First-principles data

Task: estimate the PBE result for NiCu (110) (#12) (9.6 Å thick).
Answer: average nearest-neighbor distance ⟨d$_{NN}$⟩ 2.435 Å, slab thickness d between the centres of the outermost atoms 8.676 Å and closest atom–atom distance 2.367 Å

Task: estimate the PBE result for AuCuSnBi (P3m1).
Answer: a-axis length 4.445 Å and c 5.373 Å

Q: What does PBEsol give for RhCo$_{2}$ (10$\bar{1}$0) (#164) (4.5 Å thick)?
A: The specific surface energy is 2.47 J m⁻².

Task: estimate the PET-OMat-S (machine-learned potential) result for a sheet of rhombohedral GeSe (R3m) (1 layer) (remark: doubtful: it includes the strain energy of another functional's geometry).
Answer: formation energy -0.19 eV atom⁻¹

Q: What does r²SCAN give for SiGe$_{3}$O$_{8}$ (#5)?
A: The m$_{e}$* is 0.49 m_e.

Q: What does r²SCAN give for CdMgO$_{2}$ (10$\bar{1}$0) (#166) (5.4 Å thick)?
A: The ionization potential (IP) is 4.09 eV.

Q: What does MACE-MPA-0 (machine-learned potential) give for a neutral Zr-site vacancy (V$_{Zr}$) (site 2 of 2) in HfZr$_{2}$TiSi$_{8}$ (#8) (supercell size: 36 atoms, reference: pure elements)?
A: The energy of formation is 3.76 eV.

Task: estimate the PBE0@PBE result for pyrite-type zinc diselenide (110) (4.4 Å thick).
Answer: ionization potential (IP) 6.27 eV

Q: What does PBEsol give for PbSiGe$_{2}$ (#25)?
A: The near-Fermi-level density of states (DOS, window half-width ≈ 0.4 eV) is 0.112 states/eV per atom.

Q: What does WC give for a neutral Pt interstitial in KPt2S3 (R-3m) (24-atom cell, from the pure elements) (remark: doubtful: it includes the strain energy of another functional's geometry)?
A: The energy of formation is 1.10 eV.

Task: estimate the PBEsol result for a S-on-Cl substitution (S$_{Cl}$) (site 1 of 3) in K$_{6}$Cl$_{5}$Br (#12) (20% S doping) (remark: doubtful).
Answer: c 7.795 Å

Task: estimate the PBEsol result for Ta$_{2}$NbWO$_{8}$ (#2).
Answer: V/N 11.5 Å³ per atom

Q: What does PBE give for Cd$_{2}$SSe (#160)?
A: The V/N is 27.7 Å³ per atom.

Q: What does SevenNet-l3i5 (machine-learned potential) give for Ni$_{2}$GeSi (#31)?
A: The compression modulus is 158 GPa.

Task: estimate the PBEsol result for the (100) surface of Tl2FeGeTe4 (I-42m) (8.2 Å film).
Answer: specific surface energy 0.20 J m⁻²

Task: estimate the MACE-MPA-0 (machine-learned potential) result for AuGaGeTe$_{2}$Se$_{2}$ (#5).
Answer: G$_{Hill}$ 13.90 GPa, Hill-averaged Young's modulus 35.88 GPa, frequency of the highest optical mode at Γ in the computed cell 223.0 1/cm and mixing energy relative to AuGaGeSe$_{4}$ and AuGaGeTe$_{4}$ in the I$\bar{4}$ structure 3.479 meV/atom

Q: What does LDA give for InGaAsSb (100) (#25) (15.3 Å thick)?
A: The ionization potential (IP) is 4.66 eV.

Task: estimate the MS2 result for a neutral N-site vacancy (V$_{N}$) in a sheet of BN (boron nitride) (supercell size: 32 atoms).
Answer: cell spin magnetic moment 1 μ_B and maximum local spin moment 0.091 μ_B

Q: What does LDA give for the (001) face of Ge (germanium) (H-terminated 7.1 Å slab)?
A: The theoretical direct band gap is 1.685 eV.

Task: estimate the PBEsol result for HfCoNiSi$_{2}$ (100) (#119) (3.7 Å thick).
Answer: E$_{vac}$ − E$_{F}$ 4.43 eV

Task: estimate the r²SCAN result for Ga6P3Sb2As (C2).
Answer: V/N 23.3 Å³ per atom

Task: estimate the PBE+D3(BJ) result for CsKO (110) (#216) (11.7 Å thick).
Answer: E$_{vac}$ − E$_{CBM}$ 1.15 eV

Q: What does PBE+D3(BJ) give for Ga3Al3Sb2P4 (Cm) (remark: doubtful: it includes the strain energy of another functional's geometry)?
A: The formation energy is -0.32 eV atom⁻¹.

Task: estimate the PBEsol result for a Se-on-As substitution (Se$_{As}$) in Al$_{4}$SbAs$_{3}$ (#215) (site fraction 1/12).
Answer: theoretical largest gap near E$_{F}$ 0.555 eV and theoretical energy gap between occupied and unoccupied states 0.000 eV